Calculated properties

Formula, Space group, System, Theory, Remark, Result, measured
Mg3STe2, P-3m1, -, DFT (PBEsol), -, electron effective mass 0.24 mₑ, -
Fe7Co4Pd3, P4/mmm, -, DFT (r2SCAN), -, electronic DOS in a window of about ±0.4 eV centered on the Fermi energy 0.551 states/eV per atom; spin polarization near the Fermi level -55.64 %; maximum spin magnetic moment on a single atom 3.331 μB, -
CuAu-ordered GaInP2, P-4m2, biaxially strained by +2.4% in the (001) plane, GLLB-SC, -, calculated bandgap energy 1.7 eV, GaInP2 (phase not stated): band gap 1.83 eV (p-type)
Fe2In, Cmmm, at the lattice parameters of Fe2Al, DFT (PBEsol), -, magnetic moment 0.0 μ_B/atom, -
gallium selenide, -, atomically thin sheet, DFT (PBEsol), -, calculated Eg (direct) 2.182 eV, -
MgO3Zn2, P-3m1, P = 12 GPa, DFT (PBE), -, minimum optical phonon frequency ω_min at the Γ point (imaginary modes negative) 132.6 cm^-1; average ε∞ 4.326, -
MoSSe, P-6m2, -, GFN1-xTB (tight binding), doubtful: it relaxed to a cell whose proportions differ from the given one's by over 8%, cell volume per atom 19 Å3/atom, -
ZnCdSi2O6, Cm, -, DFT (PBEsol), -, lattice constant a 11.53 Å; lattice parameter b 2.836 Å; lattice parameter c 5.968 Å; D_calc 5.692 g cm⁻³; average nearest-neighbor distance 1.826 Å; angle β between the conventional lattice vectors a and c 99.42 °, -
AlAsFeMn, P21, "under uniaxial strain of +2% in the [100] direction, other dimensions fixed", PET-OMat-S (machine-learned potential), -, strain energy per atom 3.245 meV per atom; stress along the uniaxial loading direction (positive for tension) 3.835 GPa, -
S7SeSn3Ti, P3m1, -, PBE+D3(BJ), -, cell volume per atom 22 Å3/atom, -
Ir2NiPtSi4, Pm, -, WC, doubtful: it includes the strain energy of another functional's geometry, formation energy per atom -0.7 eV atom⁻¹, -
InP2Ti, P4/mmm, at the lattice parameters of ScInP2, DFT (PBEsol), -, calculated bandgap energy 0.0 eV, -
AlAsGa5N5, Cm, -, DFT (PBE), -, electronic DOS in a window of about ±0.4 eV centered on the Fermi energy 0.051 states/eV per atom, -
Cu2O2Pb, C2/c, "[100], [010] shear strain component = +4.5%", DFT-LDA, -, electron effective mass 0.36 mₑ, -
akimotoite (MgSiO3), R-3, -, DFT (PBEsol), doubtful, orientationally averaged effective hole mass (harmonic average) 2.267 mₑ, -
AlNb, Cmme, -, DFT (PBEsol), doubtful: it relaxed to a cell whose proportions differ from the given one's by over 8%, electronic DOS in a window of about ±0.2 eV centered on the Fermi energy 0.513 states/eV per atom; mean carrier speed at the Fermi energy 4.889 10⁵ m/s, -
SrCaTi2O6, I-42m, -2.4% biaxial strain in the (001) plane, r2SCAN+D3(BJ)-ATM, -, cell volume per atom 11 Å3/atom, -
IrTe2, P-3m1, -, LDA (VWN), -, electronic DOS in a window of about ±0.2 eV centered on the Fermi energy 0.577 states/eV per atom; mean carrier speed at the Fermi energy 5.999 10⁵ m/s, -
tetragonal thallium indium ditelluride, -, "[100], [001] shear strain component = +3%", DFT (PBE), -, electron effective mass 0.17 mₑ, -
CuSc2PbO6, P-6m2, -, MACE-MPA-0 (machine-learned potential), -, formation energy per atom -2.1 eV atom⁻¹, -
4H-germanium carbide, P63mc, biaxially strained by -2% in the (0001) plane, GFN1-xTB (tight binding), -, minimum optical phonon frequency ω_min at the Γ point (imaginary modes negative) 100.2 cm^-1, -
wurtzite magnesium telluride, P63mc, biaxially strained by +0.8% in the (11-20) plane, DFT (PBE), -, strain energy per atom 0.703 meV per atom; mean in-plane stress σ∥ (positive = tensile) 0.421 GPa, -
hafnia, P42/nmc, P = 8 GPa, DFT (PBE), doubtful, minimum optical phonon frequency ω_min at the Γ point (imaginary modes negative) 107.4 cm^-1; extraordinary minus ordinary refractive index -0.099, -
K2Li8NbO10Ta, P1, biaxially strained by -0.8% in the (010) plane, optB86b-vdW, -, orientationally averaged effective hole mass (harmonic average) 2.063 mₑ, -